Simulation summary

Compound; Space group; Case; Functional; Remark; Result
Sr2Ir4InGe3; C222; As substituting for Ge (4-fold site), 1 in 9; LDA; -; electronic density of states near the Fermi level (within about 0.4 eV) 0.466 states/eV per atom
GeSi8C3; Pmm2; neutral Si vacancy (site 2 of 5), 48-atom cell; AM05; -; electronic density of states near the Fermi level (within about 0.4 eV) 0.187 states/eV per atom
WSn3S4Se4; R3m; substitutional chlorine impurity at the sulfur site (Cl_{S}) (next to 3 Sn), 1/8 substitution; HISS; doubtful: the average over energy may be far from the value at the Fermi level itself, and can even change the other way; electronic density of states near the Fermi level (within about 0.4 eV) 0.222 states/eV per atom
TiIrSi; P31m; -; SOGGA11; -; electronic density of states near the Fermi level (within about 0.4 eV) 0.663 states/eV per atom
HfCuAl2; P4/mmm; Zr substituting for Hf, 1 in 8; r2SCAN; -; electronic density of states near the Fermi level (within about 0.4 eV) 0.351 states/eV per atom
Pd5Au2Cu; Pbam; -; HSE06; -; electronic density of states near the Fermi level (within about 0.4 eV) 0.544 states/eV per atom
infinite-layer CaCuO2; -; -; HSE06; -; electronic density of states near the Fermi level (within about 0.4 eV) 0.117 states/eV per atom
Mg3RuZn8; P3m1; neutral missing zinc atom (v_{Zn}) (site 1 of 4), supercell of 36 atoms; HSE12s; -; electronic density of states near the Fermi level (within about 0.4 eV) 0.219 states/eV per atom
CrCoP; Pnma; -; HLE17; -; "electronic density of states near the Fermi level (within about 0.4 eV) 0.546 states/eV per atom; spin polarisation in the vicinity of the Fermi level -16.30 %; largest atomic spin magnetic moment 3.320 μB"
Ti5MoSe8; Pm; middle dopant pair; PBEsol; -; "electronic density of states near the Fermi level (within about 0.4 eV) 0.549 states/eV per atom; energy of the pair relative to the two isolated defects -0.024 eV"
Ta4CrFe3; P4/mmm; neutral carbon interstitial defect (C_{i}), supercell of 32 atoms; r2SCAN; -; "electronic density of states near the Fermi level (within about 0.4 eV) 0.671 states/eV per atom; spin polarisation in the vicinity of the Fermi level 16.31 %; net μ_spin per cell 14.6 μB; largest atomic spin magnetic moment 1.847 μB"
Ru5Ir; P-62m; neutral missing ruthenium atom (v_{Ru}) (next to 2 Ir and 10 Ru), supercell of 36 atoms; PBEsol; -; electronic density of states near the Fermi level (within about 0.4 eV) 0.858 states/eV per atom